DFT results

compound	space group	theory	result
Ga2IrO5	C2/c	r²SCAN+rVV10	energy of formation -1.64 eV/atom
zinc manganese vanadium nitride Zn₃MnVN₄	P4̄2₁m, no. 113	r2SCAN	density 5.60 g/cm³; energy above competing phases 84 meV/atom; cohesive energy 3.94 eV/atom; states at Fermi level 0.09 per eV per atom
Ti2TaB6	P6/mmm	r2SCAN	density 7.23 g/cm³; energy above competing phases -11 meV/atom; cohesive energy 7.06 eV/atom; states at Fermi level 0.22 per eV per atom
NaAcAlNbO6	R3	HSE06	calculated least direct gap 4.48 eV